Calculated properties

HSE06 + Boltzmann transport with a constant mean free path run on LaPd2Ga [Pnma], r2SCAN-relaxed structure, c < b < a (remark: the same calculation in r2SCAN missed its lab check) finished: Hall carrier concentration n_H at 295 K (from the magnitude of the mean R_H) = 4.97 ×10²² cm⁻³, μ_Hall/ℓ (T = 295 K, MFP ℓ in nm) = 0.519 cm²/(V s)